1. HfS (I4<sub>1</sub>md), (110) surface, 13.1 Å thick film: HISS IP 2.97 eV
2. Ba<sub>3</sub>Mg<sub>4</sub>Sr (P4/mmm), neutral Mg vacancy (14-fold site), 32-atom simulation cell, with respect to the elemental phases: HSE06 hybrid DFT (remark: doubtful: it includes the strain energy of another functional's geometry) formation energy E<sub>f</sub> 0.58 eV
3. Cl<sub>6</sub>Rb<sub>2</sub>Ta (Fm-3m), (111) surface, 17.2 Å thick film: DFT-LDA (remark: doubtful: it includes the strain energy of another functional's geometry) surface energy per unit area 0.19 J m⁻²
4. Al<sub>2</sub>GeMn, (001) thin film, about 8 Å thick, orientation given in the ordered crystal's axes, with gallium in place of the outermost aluminum: DFT (PBEsol) net spin moment 0.55 μ_B/atom
5. UGeO4 (I41/a): HISS net spin moment 0.33 μ_B/atom
6. double perovskite La<sub>2</sub>NiO<sub>6</sub>Pt, (010) surface, 5.7 Å thick film: HSE06 hybrid DFT CBM depth below vacuum 4.72 eV
7. Ba2Pd3In (R-3m): DFT-LDA density of states within about 0.4 eV of the Fermi energy 0.589 states/eV per atom
8. Cr<sub>2</sub>Nb<sub>2</sub>Ti<sub>3</sub> (C2/m): r2SCAN meta-GGA E<sub>form</sub> 0.16 eV/atom
9. CaY2Cu (P4/mmm), (110) surface, 4.9 Å film: r2SCAN meta-GGA surface energy per unit area 0.80 J m⁻²
10. Al<sub>8</sub>Ir<sub>2</sub>Rh (Immm), (001) surface, 11.4 Å thick film: SOGGA vacuum work function 4.65 eV
11. Al<sub>2</sub>NPTi<sub>6</sub> (C2/m): r2SCAN meta-GGA calculated band gap E<sub>g</sub> 0.00 eV
12. CoAlF6(10-10) surface (R-3), 7.2 Å film: DFT (PBEsol) surface energy per unit area 0.57 J m⁻²